LaAuO in P4/nmm, no. 129, Zn-for-Au substitution, site fraction 1/16 / PBEsol / substitution energy 0.31 eV
TiW2Mn in F-43m, no. 216, Mo-for-Mn substitution, site fraction 1/8 / HSE06 (remark: doubtful: it includes the strain energy of another functional's geometry) / substitution energy -1.76 eV
As2Se3 in C2/m, no. 12, vanadium-for-As substitution (3-fold site), site fraction 1/12 / LDA (remark: doubtful: it includes the strain energy of another functional's geometry) / substitution energy -0.33 eV
In5Sn2Bi5 in C2/m, no. 12, Mg-for-Bi substitution (12-fold site), site fraction 1/15 / r²SCAN (remark: doubtful: it includes the strain energy of another functional's geometry) / substitution energy -0.18 eV
SnZrCl6 in R-3, no. 148, Al-for-Sn substitution, site fraction 1/4 / PET-OMat-S (machine-learned potential) / substitution energy -0.94 eV
L21 TiCu2Al, Ta-for-Ti substitution, site fraction 1/8 / r²SCAN / substitution energy 1.11 eV
Pb4SnSSe4 in R3m, no. 160, Cl-for-S substitution, site fraction 1/4 / r²SCAN+SOC (remark: doubtful: it includes the strain energy of another functional's geometry) / substitution energy -0.54 eV
CuMn2Ge2 in P2/c, Ga substituting for Ge (6-fold site), 1 in 12 / LDA (remark: doubtful: it includes the strain energy of another functional's geometry) / substitution energy -0.01 eV